r2SCAN meta-GGA predicts that BaZn2Si2O7 (Cmcm) has a modulus of rigidity (G) of 30 GPa and a modulus of elasticity in tension of 81 GPa.
r2SCAN meta-GGA gives ScNbRu2 (Fm-3m) a modulus of rigidity (G) of 100 GPa and a modulus of elasticity in tension of 257 GPa.
r2SCAN meta-GGA gives Ti6Sn2P (P-62m) a modulus of rigidity (G) of 57 GPa and a modulus of elasticity in tension of 149 GPa.
r2SCAN+rVV10 gives Ag8MoSb7S8 (P1) a modulus of rigidity (G) of 13 GPa and a modulus of elasticity in tension of 35 GPa.
r2SCAN+rVV10 predicts that BaGa2GeS6 (P1) has a modulus of rigidity (G) of 20 GPa and a modulus of elasticity in tension of 52 GPa.
r2SCAN meta-GGA predicts that HfSe (P4/nmm) has a modulus of rigidity (G) of 38 GPa and a modulus of elasticity in tension of 94 GPa.
r2SCAN+rVV10 gives Hg4BeSe5 (I-4) a modulus of rigidity (G) of 18 GPa and a modulus of elasticity in tension of 48 GPa.
r2SCAN meta-GGA gives CaNi4Ga2 (I4/mcm) a modulus of rigidity (G) of 31 GPa and a modulus of elasticity in tension of 86 GPa.